First-principles data

With r2SCAN+rVV10 and r2SCAN, we obtain for InSe2 (C2/m) an electron Frohlich coupling of 0.410, an electron polaron binding of 9.2 meV, an electron polaron mass of 0.19 m_e, a hole Frohlich coupling of 0.875, a hole polaron binding of 20 meV and a hole polaron mass of 0.69 m_e.
Calculations on SrCaZnSbAs (Cmc21) with r2SCAN+rVV10 yield a highest phonon frequency of 255 cm-1, a mean phonon frequency of 134 cm-1, a Debye temperature of the mean phonon frequency of 257 K, a widest phonon gap of 0 cm-1, a zero point energy of 24.9 meV/atom and an isochoric specific heat at 298 K of 0.308 J/(g K).